{"formula": "tetragonal VGe2 (vanadium digermanide)", "sg": "I4/mmm, tetragonal", "case": "+5.4% [001]/[110] shear strain", "xc": "PBEsol", "density of states within about 0.2 eV of the Fermi level [states/eV per atom]": 0.434, "mean Fermi velocity [10⁵ m/s]": 4.721, "energy relative to the unstrained cell [meV/atom]": 20.20, "shear stress [GPa]": 8.320}
{"formula": "trigonal MnTiTe4", "sg": "P-3m1, trigonal", "xc": "MS-B86bl", "density of states within about 0.2 eV of the Fermi level [states/eV per atom]": 0.496, "spin polarisation near the Fermi level [%]": 45.64, "largest spin moment on one atom [μB]": 3.366}
{"formula": "cubic Sc6SiGeC2", "sg": "Fm-3m, cubic", "case": "-0.8% (001) biaxial strain", "xc": "SCAN", "density of states within about 0.2 eV of the Fermi level [states/eV per atom]": 0.444}
{"formula": "orthorhombic VSiC2", "sg": "Pmn21, orthorhombic", "xc": "r²SCAN", "density of states within about 0.2 eV of the Fermi level [states/eV per atom]": 0.616}
{"formula": "orthorhombic IrHf", "sg": "Pmma, orthorhombic", "xc": "r2SCAN+SOC", "density of states within about 0.2 eV of the Fermi level [states/eV per atom]": 0.530, "mean Fermi velocity [10⁵ m/s]": 5.566}
{"formula": "orthorhombic MoHfB2", "sg": "Amm2, orthorhombic", "xc": "r²SCAN", "density of states within about 0.2 eV of the Fermi level [states/eV per atom]": 0.140, "Drude plasma energy (mean over directions) [eV]": 2.679, "resistivity times mean free path, ρλ (mean over directions) [10⁻¹⁶ Ω m²]": 37.78}
{"formula": "MgPt5", "sg": "Cmmm", "case": "+1.5% uniaxial strain along [100]", "xc": "r2SCAN+SOC", "density of states within about 0.2 eV of the Fermi level [states/eV per atom]": 0.753}
{"formula": "trigonal SnTiTe4", "sg": "P3m1, trigonal", "case": "(0001) in-plane biaxial strain of +1.5%, no out-of-plane cell relaxation", "xc": "HSE06", "density of states within about 0.2 eV of the Fermi level [states/eV per atom]": 0.198}